DFT results

formula	symmetry	theory	remark	energy of formation [eV/atom]	experimental value
ordered In0.8Ga0.2P0.6As0.4	#160	DFT (PBEsol)	-	-0.20	-
KZnAs	#187	vdW-DF3-opt2	-	-0.51	-
InBiS3	Pnma	SOGGA	-	-0.49	-
ordered Ti0.5Zr0.5Zn	#123	SevenNet-0 (machine-learned potential)	-	-0.24	-
Mg2CdHgZn2Te6	P2	hybrid DFT (HSE06)	-	-0.56	-
Cd2Ga2O5	#160	LAK	doubtful: it includes the strain energy of another functional's geometry	-1.67	-
ordered CoAlSi0.25Ge0.75	#107	SevenNet-l3i5 (machine-learned potential)	-	-0.41	-
Ta2NbRe	#225	TPSS	-	-0.24	-
Sc4C2SbP	P-6m2	r2SCAN+rVV10	-	-1.01	-
ZrNb2Mo3	#123	hybrid DFT (HSE06)	doubtful: it includes the strain energy of another functional's geometry	-0.03	-
LiKHgTe	#216	DFT (PBEsol)	-	-0.61	-
Hf3MoC4	#47	DFT (r2SCAN)	-	-0.83	-
Sn3S2Te4	#156	rVV10	-	-0.16	-
Sc2SiTe	#166	DFT (PBEsol)	-	-0.98	-
TaNi2Al3	#123	MS2	-	-0.52	-
ScPdCuZn	F-43m	DFT (r2SCAN)	-	-0.52	-
Ca2Zn2O2SeTe	#156	WC	doubtful: it includes the strain energy of another functional's geometry	-1.72	-
FrAlO2	Fd-3m	DFT (PBEsol)	-	-2.50	-
KIBr	#12	BLYP	doubtful	-1.24	-
LaBiO2S	#11	DFT (r2SCAN)	-	-2.22	-
ordered Ga0.5Al0.5As0.5Sb0.5	#25	hybrid DFT (HSE06)	doubtful: it includes the strain energy of another functional's geometry	-0.37	-
Zr4RhCu	#65	hybrid DFT (HSE06)	-	-0.41	-
CaIn2Ga2	P-3m1	OFR2	-	-0.26	-
PtPdSn4	#123	AM05	-	-0.46	-
ZnWO4 (zinc tungsten oxide)	#15	r2SCAN+rVV10	-	-2.12	ZnWO4 (P2/c): formation enthalpy = -293 kcal/mol, or -2.12 eV/atom (298 K)
Ba2AlTaO6 (barium aluminum tantalate)	#225	SCAN	doubtful: it includes the strain energy of another functional's geometry	-3.36	-
MgAu2Al	P4/mmm	DFT-LDA	-	-0.55	-
Sc2AsSe	P4/mmm	DFT (r2SCAN)	-	-1.76	-
TlZnInI2Br4	#5	DFT-LDA	-	-0.99	-
KLaTi2O6	Imm2	MACE-MPA-0+D3(BJ) (machine-learned potential)	-	-3.25	-
Rh4Sn3Pb5	P-43m	MACE-MPA-0 (machine-learned potential)	-	-0.17	-
RuCuP	F-43m	hybrid DFT (HSE06)	-	-0.30	-